bare Ru(0001), bis(dimethylamino)dimethylsilane adsorbed, 1.01 nm² cell
functional: RPBE//r²SCAN+rVV10
remark: not checked against measurements
molecular adsorption energy (negative if bound): 0.85 eV

clean W(110), HfCl4 adsorbed on a full inhibitor layer of butylamine (bound by BuNH2 → C4H10N* + ½ H2; 6.1 per nm²), less one molecule per cell,, in-plane cell area 1.48 nm²
functional: rev-vdW-DF2//r²SCAN+rVV10
remark: not checked against measurements
molecular adsorption energy (negative if bound): -0.37 eV

amorphous WO3 with 4.1 OH/nm² (model of the native oxide on W), acetylacetone (enol) adsorbed, in-plane cell area 1.46 nm²
functional: ωB97M-V//r²SCAN+rVV10
remark: not checked against measurements; one patch of a glass that a learned potential made
molecular adsorption energy (negative if bound): -1.10 eV

bare Cu(111), SiH2I2 adsorbed on a full inhibitor layer of aniline (bound by aniline → C6H6N* + ½ H2; 5.4 per nm²), 1.48 nm² cell
functional: rev-vdW-DF2//r²SCAN+rVV10
remark: not checked against measurements
molecular adsorption energy (negative if bound): -0.30 eV